DFT results

DFT (PBEsol) predicts that Zn₃LaAl₂ (space group P6/mmm) has an in-plane ρ_0 × λ (⊥ c) of 12.41 10⁻¹⁶ Ω m², a c-axis resistivity–mean free path product of 12.80 10⁻¹⁶ Ω m², a Hill-averaged Poisson ratio of 0.245, a speed of sound (longitudinal, polycrystalline) of 4.867 km s⁻¹, a polycrystalline transverse sound velocity of 2.828 km s⁻¹ and a Debye characteristic temperature from elastic data of 355.2 K.

DFT (PBEsol) predicts that Zr₄GeSi (space group I422) has an in-plane ρ_0 × λ (⊥ c) of 25.34 10⁻¹⁶ Ω m², a c-axis resistivity–mean free path product of 12.24 10⁻¹⁶ Ω m², a Hill-averaged Poisson ratio of 0.219, a speed of sound (longitudinal, polycrystalline) of 6.138 km s⁻¹, a polycrystalline transverse sound velocity of 3.682 km s⁻¹ and a Debye characteristic temperature from elastic data of 453.3 K.

DFT (PBEsol) gives AgCu₃ (space group I4/mmm) an in-plane ρ_0 × λ (⊥ c) of 7.347 10⁻¹⁶ Ω m² and a c-axis resistivity–mean free path product of 7.089 10⁻¹⁶ Ω m².

optB86b-vdW predicts that Al₂NiRh (space group P4/mmm) has an in-plane ρ_0 × λ (⊥ c) of 11.96 10⁻¹⁶ Ω m² and a c-axis resistivity–mean free path product of 10.41 10⁻¹⁶ Ω m².

r2SCAN meta-GGA gives PtMoNb₂ (space group P4/mmm) (at the lattice parameters of Nb₂MoCu) an in-plane ρ_0 × λ (⊥ c) of 7.989 10⁻¹⁶ Ω m² and a c-axis resistivity–mean free path product of 6.199 10⁻¹⁶ Ω m².

DFT (PBEsol) predicts that YAu3Ge (space group P4mm) has an in-plane ρ_0 × λ (⊥ c) of 13.60 10⁻¹⁶ Ω m², a c-axis resistivity–mean free path product of 13.84 10⁻¹⁶ Ω m², a Hill-averaged Poisson ratio of 0.385, a speed of sound (longitudinal, polycrystalline) of 3.570 km s⁻¹, a polycrystalline transverse sound velocity of 1.545 km s⁻¹ and a Debye characteristic temperature from elastic data of 192.2 K.

optB88-vdW predicts that anti-CdI2-type Ti₂O has an in-plane ρ_0 × λ (⊥ c) of 22.00 10⁻¹⁶ Ω m² and a c-axis resistivity–mean free path product of 11.17 10⁻¹⁶ Ω m².

r2SCAN meta-GGA gives HfPt2Au (space group P4/mmm) an in-plane ρ_0 × λ (⊥ c) of 19.36 10⁻¹⁶ Ω m² and a c-axis resistivity–mean free path product of 8.538 10⁻¹⁶ Ω m².

DFT (PBEsol) gives ZnSr₂Ba₂ (space group P4/mmm) an in-plane ρ_0 × λ (⊥ c) of 32.08 10⁻¹⁶ Ω m², a c-axis resistivity–mean free path product of 25.24 10⁻¹⁶ Ω m², a Hill-averaged Poisson ratio of 0.270, a speed of sound (longitudinal, polycrystalline) of 2.702 km s⁻¹, a polycrystalline transverse sound velocity of 1.518 km s⁻¹ and a Debye characteristic temperature from elastic data of 136.6 K.

DFT (PBEsol) gives Al₂Pt₂LuMg (space group P3̄m1) an in-plane ρ_0 × λ (⊥ c) of 10.37 10⁻¹⁶ Ω m², a c-axis resistivity–mean free path product of 10.82 10⁻¹⁶ Ω m², a Hill-averaged Poisson ratio of 0.316, a speed of sound (longitudinal, polycrystalline) of 4.209 km s⁻¹, a polycrystalline transverse sound velocity of 2.184 km s⁻¹ and a Debye characteristic temperature from elastic data of 281.7 K.

DFT (PBEsol) predicts that PdRh (space group P3̄m1) has an in-plane ρ_0 × λ (⊥ c) of 4.870 10⁻¹⁶ Ω m² and a c-axis resistivity–mean free path product of 5.726 10⁻¹⁶ Ω m².

r2SCAN meta-GGA gives InCu₂ (space group I4/mmm) an in-plane ρ_0 × λ (⊥ c) of 8.773 10⁻¹⁶ Ω m² and a c-axis resistivity–mean free path product of 13.39 10⁻¹⁶ Ω m².

AM05 gives L10 CdPd an in-plane ρ_0 × λ (⊥ c) of 14.63 10⁻¹⁶ Ω m² and a c-axis resistivity–mean free path product of 8.181 10⁻¹⁶ Ω m².

r2SCAN meta-GGA gives bct In (uniaxial [001] strain of +2%, laterally clamped) an in-plane ρ_0 × λ (⊥ c) of 7.778 10⁻¹⁶ Ω m² and a c-axis resistivity–mean free path product of 7.103 10⁻¹⁶ Ω m².

DFT (PBEsol) gives Sn₂GaLa₂Ge (space group P6̄m2) an in-plane ρ_0 × λ (⊥ c) of 16.87 10⁻¹⁶ Ω m², a c-axis resistivity–mean free path product of 22.64 10⁻¹⁶ Ω m² and a Hill-averaged Poisson ratio of 0.373.

DFT (PBEsol) gives VNbC2 (space group P-6m2) an in-plane ρ_0 × λ (⊥ c) of 10.65 10⁻¹⁶ Ω m² and a c-axis resistivity–mean free path product of 5.666 10⁻¹⁶ Ω m².

DFT (PBEsol) gives Sr2MgLi (space group P4mm) an in-plane ρ_0 × λ (⊥ c) of 23.40 10⁻¹⁶ Ω m², a c-axis resistivity–mean free path product of 31.25 10⁻¹⁶ Ω m², a Hill-averaged Poisson ratio of 0.210, a speed of sound (longitudinal, polycrystalline) of 3.646 km s⁻¹, a polycrystalline transverse sound velocity of 2.208 km s⁻¹ and a Debye characteristic temperature from elastic data of 221.2 K.

AM05 gives fluorite-type CoSi₂ ((001) biaxial strain, ε = +1%) an in-plane ρ_0 × λ (⊥ c) of 9.104 10⁻¹⁶ Ω m², a c-axis resistivity–mean free path product of 9.565 10⁻¹⁶ Ω m², an energy relative to the unstrained structure of 1.824 meV atom⁻¹ and an average of the two in-plane principal stresses (tension taken as positive) of 2.387 GPa.

DFT (PBEsol) gives InZn₂LaMg (space group I4̄m2) an in-plane ρ_0 × λ (⊥ c) of 15.57 10⁻¹⁶ Ω m², a c-axis resistivity–mean free path product of 14.10 10⁻¹⁶ Ω m², a Hill-averaged Poisson ratio of 0.249, a speed of sound (longitudinal, polycrystalline) of 4.329 km s⁻¹, a polycrystalline transverse sound velocity of 2.503 km s⁻¹ and a Debye characteristic temperature from elastic data of 296.0 K.

DFT (PBEsol) gives TaTi2W3 (space group P4/mmm) an in-plane ρ_0 × λ (⊥ c) of 4.404 10⁻¹⁶ Ω m², a c-axis resistivity–mean free path product of 5.754 10⁻¹⁶ Ω m², a Hill-averaged Poisson ratio of 0.382, a speed of sound (longitudinal, polycrystalline) of 4.530 km s⁻¹, a polycrystalline transverse sound velocity of 1.982 km s⁻¹ and a Debye characteristic temperature from elastic data of 265.1 K.

r2SCAN meta-GGA predicts that Cu₂SrBa (space group P4/mmm) has an in-plane ρ_0 × λ (⊥ c) of 12.72 10⁻¹⁶ Ω m² and a c-axis resistivity–mean free path product of 14.69 10⁻¹⁶ Ω m².

DFT (PBEsol) predicts that MoWTa₄ (space group P4/mmm) has an in-plane ρ_0 × λ (⊥ c) of 5.401 10⁻¹⁶ Ω m², a c-axis resistivity–mean free path product of 10.33 10⁻¹⁶ Ω m², a Hill-averaged Poisson ratio of 0.381, a speed of sound (longitudinal, polycrystalline) of 4.358 km s⁻¹, a polycrystalline transverse sound velocity of 1.911 km s⁻¹ and a Debye characteristic temperature from elastic data of 250.6 K.

r2SCAN meta-GGA gives VNbN₂ (space group P3m1) an in-plane ρ_0 × λ (⊥ c) of 16.88 10⁻¹⁶ Ω m² and a c-axis resistivity–mean free path product of 16.40 10⁻¹⁶ Ω m².

DFT (PBEsol) predicts that Pt₃Ti (space group I4/mmm) (at the lattice parameters of TiAl₃) has an in-plane ρ_0 × λ (⊥ c) of 13.40 10⁻¹⁶ Ω m² and a c-axis resistivity–mean free path product of 12.61 10⁻¹⁶ Ω m².